First-principles data

formula & space group & case & functional & remark & result & observed \\
\hline
a hole in rutile SnO2 at strains of +1% and −3% & - & - & HSE with exact exchange tuned to Koopmans' condition for each design & - & self-trapping energy 0.264 eV; hopping barrier 0.355 eV; optical depth 1.70 eV; energy left once the hole has gone 0.000 eV & - \\
NaHoCl4 & P2/c & - & r²SCAN+rVV10 & 4f moments left out & magnetic moment 0.00 μB per atom & - \\
ScRu$_{2}$Sb & Fm-3m & (110) slab & r²SCAN+rVV10 & - & surface energy 2.13 J/m² & - \\
indium-doped silicon (1×10¹⁸ cm⁻³) topped by 20 nm doped with arsenic to 4.6×10²⁰ cm⁻³, after a drive-in of 0.035 s at 1200 °C & - & - & r²SCAN solubility by mass action in a pair-diffusion simulation & - & active dopant at the surface 16.5 10¹⁹ cm⁻³ & - \\
Cu overlayer formed on Pd(100) at T = 330 K and F = 0.3 ML s⁻¹ & - & - & VASP (PBE) & - & terrace barrier 0.666 eV; descent barrier 0.515 eV; log10 of the islands per cm² 13.26; seed left bare at 1 ML 6.85 %; atoms swapped into the seed 0.0 % & - \\
NiV$_{2}$S$_{4}$ & C2/m & - & r²SCAN & - & magnetic moment 0.29 μB per atom & - \\
Cs$_{2}$Ag$_{2}$ZrTe$_{4}$ & C222 & - & HSE & - & calculated least direct gap 2.32 eV & - \\
CaCl2-type platinum dioxide & - & - & r²SCAN & - & formation energy -0.63 eV per atom & PtO2 (phase not stated): formation enthalpy = -133.98 kJ/mol (298 K) \\